First-principles data

Crystal	System	Theory	Remark	Lowest principal value of the force dipole tensor at defect charge q = +1, Fermi level at the top of the valence band (positive when it dilates the crystal) [eV]	Median eigenvalue of P_ij for q = +1 and E_F = E_v (positive = lattice expansion) [eV]	Largest principal value of the elastic dipole tensor in charge state +1 with the Fermi level at the VBM (positive for lattice expansion) [eV]
rhombohedral LaAlO3	Br interstitial defect, at the global minimum of its migration energy profile	PBEsol	rough, as the host's stress is far from linear; a rival form or path lies close; depends on the cell's size; not checked against measurements	30.3	37.8	51.6